First-principles data

[HSE06 hybrid DFT] HfO₂/Ge(001) interface, Hf atom (bonded to 5 O at 1.94 to 2.22 Å; 2.4 Å into the amorphous HfO2 from the interface) in a stack (remark: one small model of the interface): intrinsic-atomic-orbital (IAO) charge of Hf (ground state) = 1.56 e
[HSE06 hybrid DFT] amorphous SiO₂ capped with amorphous HfO₂, Hf atom (bonded to 6 O at 2.00 to 2.32 Å; 0.0 Å from the defect's centre; 2.0 Å into the amorphous HfO2 from the interface) at a regular Hf atom (as a self-trapping site) (charge -2; 2.0 Å into the amorphous HfO2 from the interface) in a stack (remark: one small model of the interface; includes a wider rearrangement of the stack): intrinsic-atomic-orbital (IAO) charge of Hf (ground state) = 1.25 e
[HSE06 hybrid DFT] HfO2/SiO2 on Si(110), Hf atom (bonded to 5 O at 1.88 to 2.10 Å; 4.0 Å into the amorphous HfO2 from the SiO2/HfO2 interface nearest the channel's lower face) in a stack (remark: one small model of the interface): intrinsic-atomic-orbital (IAO) charge of Hf (ground state) = 1.52 e
[HSE06 hybrid DFT] amorphous In₃GaZn₂O₈ capped with amorphous HfO₂, Hf atom (bonded to 5 O at 1.95 to 2.15 Å and 1 F at 2.17 Å; bonded to the added F; 1.5 Å into the amorphous HfO2 from the interface) at an O vacancy with added F (charge +1; 0.6 Å into the amorphous In3GaZn2O8 from the interface) in a stack (remark: one small model of the interface; includes a wider rearrangement of the stack): intrinsic-atomic-orbital (IAO) charge of Hf (ground state) = 1.58 e